Simulation summary

At the optB88-vdW level, Lu substituting for Hf (site 1 of 2) in HfSnS4 (P3m1) (1 in 6) (remark: doubtful: it includes the strain energy of another functional's geometry) shows a substitution energy of 0.5 eV. At the LAK level, CrS$_2$ (R3m) shows a hole mass (harmonic mean over directions) of 1.489 m_e. At the OFR2 level, LaTa$_2$Ir$_2$ (I4/mmm) shows a density of states within about 0.4 eV of the Fermi level of 0.610 states/eV per atom. At the DFT-PBEsol level, a neutral Mn vacancy (next to 6 Mn) in Zr3Mn8Ga (P3m1) (36-atom cell) shows a density of states within about 0.4 eV of the Fermi level of 1.196 states/eV per atom, a spin polarisation near the Fermi level of 3.27 % and a largest spin moment on one atom of 1.665 μB. At the DFT-PBEsol level, a (110)-oriented surface of ordered Sc$_{0.5}$Al$_{0.5}$N (P4/nmm) (thickness t = 10.8 Å) shows a surface energy of 1.1 J/m2. At the r2SCAN+SOC level, the Hf$_{Sn}$ defect in Ti$_3$Sn (Pm-3m) (1 out of 8) shows a density of states within about 0.4 eV of the Fermi level of 1.290 states/eV per atom. According to HSEsol, ScPd$_5$Te (P4/mmm) has a density of states within about 0.4 eV of the Fermi level of 0.242 states/eV per atom. At the HSEsol level, BaC$_2$ (C2/c) shows a calculated band gap of 3.2 eV. At the HISS level, Cu substituting for Ni in MgNiSi (Pnma) (1 in 8) shows a density of states within about 0.4 eV of the Fermi level of 0.265 states/eV per atom. Experimentally, NiSeO3 (Pnma) has an ordered moment of 2.11 μB (perovskite, for Ni, 2.3 K, neutron powder diffraction). According to optPBE-vdW, NiSeO3 (Pnma) (remark: not the ground state) has a largest spin moment on one atom of 1.590 μB. According to DFT-PBEsol, Ag$_5$F$_6$ (C2/m) has a density of states within about 0.4 eV of the Fermi level of 0.476 states/eV per atom. According to DFT-PBEsol, KAgReBr$_6$ (P312) has a largest spin moment on one atom of 2.078 μB. According to MACE-MPA-0 (machine-learned potential), Pd substituting for Pt in Ba6PtAs2 (P-1) (1 in 4) has a substitution energy of 0.6 eV. At the DFT-r2SCAN level, the Se$_{Cl}$ defect (next to 1 V) in K$_2$VCl$_3$F (Immm) (1 out of 15) (remark: not the ground state) shows a net spin moment of the cell of 14 μB and a largest spin moment on one atom of 2.362 μB. According to DFT-r2SCAN, the Ti$_{Nb}$ defect in Ba$_2$BiNbO$_6$ (I4/m) (1 out of 4) has a lattice constant a of 6.001 Å, a lattice constant c of 8.600 Å, a mean distance from the doped site to its 6 nearest neighbours of 1.987 Å and a change in volume per atom of -1.729 %. At the PET-MAD-S 1.6 (machine-learned potential) level, the In$_{Sn}$ defect (site 2 of 8) in Sn$_8$Si$_7$C (Cm) (1 out of 24) shows a substitution energy of 0.3 eV. At the TM level, the (110) surface of RhAuCu2 (P4/mmm) (3.9 Å film) shows a work function of 5.2 eV. At the DFT-r2SCAN level, Nb$_{14}$WPt (Cmmm) shows a density of states within about 0.4 eV of the Fermi level of 0.989 states/eV per atom. At the PET-OMat-S (machine-learned potential) level, a (110)-oriented surface of Hf$_3$TaMn$_4$ (P4/mmm) (thickness t = 6.6 Å) shows a surface energy of 2.1 J/m2. According to DFT (LDA), a (110)-oriented surface of IrRh$_4$ (I4/m) (thickness t = 12.7 Å) has a density of states within about 0.2 eV of the Fermi level of 1.445 states/eV per atom. At the DFT-PBEsol level, WMoCr (P4/nmm) shows a lowest optical phonon at the zone centre (negative if imaginary) of 87.96 cm⁻¹. According to DFT-r2SCAN, the Mn$_{Fe}$ defect (site 2 of 2) in 6H-BaFeO$_3$ (P6$_3$/mmc) (1 out of 6) has a substitution energy of -1.9 eV. According to DFT-r2SCAN, the V$_{Mg}$[0] defect (next to 2 Mg and 6 Pd) in Mg$_4$Pd$_3$ (R-3) (28-site supercell, μ_Pd at the Pd-rich limit) has a formation energy of -0.9 eV. According to HSE06+D3(BJ), the Zr$_{Nb}$ defect (site 1 of 2) in NbS$_3$-I (1 out of 8) has a substitution energy of -1.2 eV.